DFT results

methylated a-SiO2 representing SiOCH, with surface densities of 2.8 nm⁻² for Si-CH3 and 1.4 nm⁻² for OH, reaction O-H* + SiMe2(tBu)(NMe2) → O-SiMe2(tBu)* + HNMe2 (SiMe2(tBu)(NMe2) = (tert-butyl)(dimethylamino)dimethylsilane), surface cell area 1.45 nm², p = 10 Pa by transition-state theory on ωB97M-V//r²SCAN+rVV10 (remark: not checked against measurements; one patch of a glass that a learned potential made; the slab may have a lower form) => log10 of the rate constant of desorption of the gaseous product in s⁻¹ (250 °C) 12.9